Simulation summary

Q: What does ωB97M-V/SMD//B3LYP-D4 give for the third transition state in the aqueous oxidation of the Ge-Ge bond of Ge(OH)F2-GeH3 (a cluster model of germanium) by H2O2 (3 further explicit waters, etchant at 1 mol/L, multistep oxidation; at this point: Ge-O forms, O-O breaks and 3 H transfers)?
A: The intrinsic atomic orbital charge on the central Ge is 0.99 e, the intrinsic atomic orbital charge on the leaving Ge is 0.84 e and the Ge-O Wiberg bond order (forming bond) is 0.27.

Q: What does HISS give for an interstitial H atom near the interface of a SiO₂ layer on Ge(001) (1.0 Å into the amorphous SiO2 from interface 2, bonded to 1 O at charge +1, bonded to 1 O at charge -1, Fermi level at the VBM of Ge, against H2 molecules) (remark: one site in one model; the H stays a proton, with its electrons on the stack's own atoms; not checked against measurements)?
A: The formation energy (charge 0) is 0.65 eV.